crystal; space group; system; theory; remark; E_form [eV]
MgZn6Te7; R3m; neutral Zn vacancy (site 2 of 6), 42-atom cell, from the pure elements; AM05; doubtful: it includes the strain energy of another functional's geometry; 2.29
Co2AuSe4; No. 141; neutral B_i center, 28-atom host supercell, chemical potentials taken from the elemental phases; DFT-PBEsol; -; 1.39
Ca2Cu4Zn3Al; P-4m2; neutral Cu-on-Zn antisite (4-fold site), 30-atom cell, from the pure elements; DFT (r2SCAN); -; 0.39
InGa3N4; I-42m; neutral N vacancy, 32-atom cell, from the pure elements; BLYP; doubtful: it includes the strain energy of another functional's geometry; 2.58
ordered In0.75Ga0.25Te0.75S0.25; No. 8; neutral V_S center, 32-atom host supercell, chemical potentials taken from the elemental phases; DFT (LDA); doubtful: it includes the strain energy of another functional's geometry; 2.40
AgBiW2O8 (silver bismuth tungstate); No. 82; neutral H_i center, 24-atom host supercell, chemical potentials taken from the elemental phases; r2SCAN-L; doubtful: it includes the strain energy of another functional's geometry; 1.13
Ta3W13; Amm2; neutral C interstitial, 32-atom cell, Ta-rich; DFT-PBEsol; -; 1.31
Sc5Pd2Au; No. 140; neutral Pd_Sc center (12-fold site), 32-atom host supercell, chemical potentials taken from the elemental phases; hybrid DFT (HSE06); doubtful: it includes the strain energy of another functional's geometry; -0.56